First-principles data

| crystal | space group | functional | mass that the first step takes up as H2 [%] |
|---|---|---|---|
| tetragonal titanium monosilicide (TiSi) | I41/amd, No. 141 | DFT (r2SCAN) | 1.33 |
| orthorhombic TiGe | Pnma, No. 62 | DFT (r2SCAN) | 1.67 |